When GeCu3 (space group P63/mmc) is calculated with r2SCAN, the mean atomic volume is 12.4 A^3/atom.